DFT results

compound & case & functional & remark & C_Q (e²qQ/h) of ¹⁷O [MHz] \\
\hline
amorphous ternary oxide containing indium and zinc in a mole ratio of 2 to 1 & O atom (bonded to 3 In and 1 Zn; 3.75 Å from the defect) at interstitial H (charge -1; as a hydroxyl; nearest metals Zn at 2.5 Å, In at 2.6 Å, In at 2.6 Å, Zn at 2.7 Å and In at 2.9 Å) & HSE06 on r2SCAN geometries & such values missed their lab check; a learned potential made the glass; it may ionize in a larger cell; metals trap two of the electrons, and in HSE06 such forms are almost never as stable as charge +1; includes a lasting rearrangement of the glass & -1.87 \\